crystal  symmetry  system  functional  spin-orbit-corrected transition energy of the lowest dipole-allowed exciton [eV]
Lu4In2O9  P-3c1  gap: G0W0  derived from HSE06, and from the Bethe-Salpeter equation (on r2SCAN's bands, from G0W0's gap), with any spin-orbit correction  4.97
RhBO3  R-3c  -  derived from HSE06, and from the Bethe-Salpeter equation (on r2SCAN's bands, from G0W0's gap), with any spin-orbit correction  2.62
palladium selenate  C2/c  -  derived from HSE06+D3, and from the Bethe-Salpeter equation (on r2SCAN's bands, from G0W0's gap), with any spin-orbit correction  3.11
RbF·H2O  Pnma  -  derived from HSE06, and from the Bethe-Salpeter equation (on r2SCAN's bands, from G0W0's gap), with any spin-orbit correction  8.27
SrAl4O7  C2/c  -  derived from HSE06, and from the Bethe-Salpeter equation (on r2SCAN's bands, from G0W0's gap), with any spin-orbit correction  6.27